Crystal; Space group; System; Functional; Remark; Smallest-magnitude principal value of the ²⁷Al hyperfine tensor [MHz]; ²⁷Al principal hyperfine constant Aii (middle in magnitude) [MHz]; Aluminum-27 A-tensor principal value with the largest magnitude [MHz]
α-Al2O3; R-3c; F on O's site next to Zr on Al's site, charge -1, spin 1/2, about C1 symmetry, nucleus: Al with 1 F at 1.73 Å and 5 O at 1.88 to 1.98 Å, 3.1 Å from the atom with the most spin; DFT-HSE06; the isotropic part lacks core polarization; 10.4; 11.1; 19.9
AlN (aluminum nitride); -; N self-interstitial next to the N self-interstitial, charge +1, spin 1/2, about C1 symmetry, nucleus: Al with 4 N at 1.87 to 1.88 Å, 2.66 Å from the atom with the most spin; DFT-HSE06; the isotropic part lacks core polarization; 13.5; 13.8; 19.1